DFT results

| Compound | Space group | Method | Formation enthalpy [eV per atom] |
|---|---|---|---|
| ReB2-type RuB2 | P63/mmc | DFT-r2SCAN | -0.29 |